First-principles data

AuAlS2 (space group P42/m) by HLE16 -> direction-averaged optical dielectric constant 3.116, long-wavelength refractive index n∞ averaged over polarisation directions 1.765, ne − no 0.004
MgZn3Te4 (space group P3m1) by GGA-PBEsol (remark: doubtful) -> direction-averaged optical dielectric constant 8.097, long-wavelength refractive index n∞ averaged over polarisation directions 2.845
PbHg3Te4 (space group I-42m) by r²SCAN (remark: doubtful) -> direction-averaged optical dielectric constant 11.12, long-wavelength refractive index n∞ averaged over polarisation directions 3.334
B1 rubidium fluoride by GGA-PBEsol -> direction-averaged optical dielectric constant 2.142, long-wavelength refractive index n∞ averaged over polarisation directions 1.464, ne − no 0.000 [lab value: electronic permittivity 2 (from n squared), refractive index 1.396 (at 589 nm, 298 K)]
Ag2CaI4 (space group C2/m) by GGA-PBEsol -> direction-averaged optical dielectric constant 4.813, long-wavelength refractive index n∞ averaged over polarisation directions 2.194
Zr3Pt4P4 (space group I-42m) by GGA-PBEsol (remark: doubtful) -> direction-averaged optical dielectric constant 18.38, long-wavelength refractive index n∞ averaged over polarisation directions 4.287
CaZrN2O8 (space group P-3) by AK13 -> direction-averaged optical dielectric constant 3.519, long-wavelength refractive index n∞ averaged over polarisation directions 1.876, ne − no 0.004
Al2BAs3 (space group Imm2), [001]–[100] shear strain: +2.25% by GGA-PBEsol (remark: doubtful) -> direction-averaged optical dielectric constant 10.86, long-wavelength refractive index n∞ averaged over polarisation directions 3.295
LuHOSe (space group P21/m) by EV93 -> direction-averaged optical dielectric constant 5.213, long-wavelength refractive index n∞ averaged over polarisation directions 2.283
ZnInGaSe2Te2 (space group C2) by GGA-PBEsol (remark: doubtful) -> direction-averaged optical dielectric constant 9.485, long-wavelength refractive index n∞ averaged over polarisation directions 3.080
Tl2GeClBr3 (space group Immm) by GAM (remark: doubtful) -> direction-averaged optical dielectric constant 5.494, optical extinction coefficient at a wavelength of 589 nm 0.409, real part of the complex refractive index at 193 nm 0.997, long-wavelength refractive index n∞ averaged over polarisation directions 2.344
disodium tellurate (space group Cmcm) by GGA-PBEsol -> direction-averaged optical dielectric constant 2.811, long-wavelength refractive index n∞ averaged over polarisation directions 1.677
GaAl5As6 (space group Pmm2), ε_biax = +2.4% in the (001) plane by GGA-PBEsol (remark: doubtful) -> direction-averaged optical dielectric constant 10.49, long-wavelength refractive index n∞ averaged over polarisation directions 3.239
Fr3CuAg2Bi2 (space group C2/m) by GGA-PBEsol (remark: doubtful) -> direction-averaged optical dielectric constant 9.026, long-wavelength refractive index n∞ averaged over polarisation directions 3.004
Pb3In2O6 (space group I4/mmm) by GGA-PBEsol (remark: doubtful) -> direction-averaged optical dielectric constant 7.587, long-wavelength refractive index n∞ averaged over polarisation directions 2.755
Cd2Sn3O8 (space group C2/m) by GGA-PBEsol (remark: doubtful) -> direction-averaged optical dielectric constant 4.440, long-wavelength refractive index n∞ averaged over polarisation directions 2.107
MgZn3Se3Te (space group Amm2) by GGA-PBEsol (remark: doubtful) -> direction-averaged optical dielectric constant 7.125, long-wavelength refractive index n∞ averaged over polarisation directions 2.669
B4P3As (space group I-42m) by EV93 -> direction-averaged optical dielectric constant 9.245, long-wavelength refractive index n∞ averaged over polarisation directions 3.041
AgSO3 (space group P21/m) by EV93 -> direction-averaged optical dielectric constant 5.317, long-wavelength refractive index n∞ averaged over polarisation directions 2.306
NaNCO (space group R3m), ε_biax = +2.4% in the (0001) plane by LDA -> direction-averaged optical dielectric constant 2.200, long-wavelength refractive index n∞ averaged over polarisation directions 1.483, ne − no 0.265 [lab value: unstrained NaNCO (F5_1 type, R3m): refractive index 1.627 (at 589 nm, along c)]
LiBaOH (space group P4/nmm) by HLE16 -> direction-averaged optical dielectric constant 3.591, long-wavelength refractive index n∞ averaged over polarisation directions 1.895, ne − no -0.014
KVSe2 (space group P63/mmc) by SG4 (remark: doubtful) -> direction-averaged optical dielectric constant 14.73, long-wavelength refractive index n∞ averaged over polarisation directions 3.838
Pb2ScBiO6 (space group Fm-3m) by AK13 -> direction-averaged optical dielectric constant 5.774, long-wavelength refractive index n∞ averaged over polarisation directions 2.403, ne − no 0.000
lithium gallium nitride (space group Ia-3), ε_biax = -3% in the (110) plane by r2SCAN+D3(BJ) -> direction-averaged optical dielectric constant 4.662, long-wavelength refractive index n∞ averaged over polarisation directions 2.159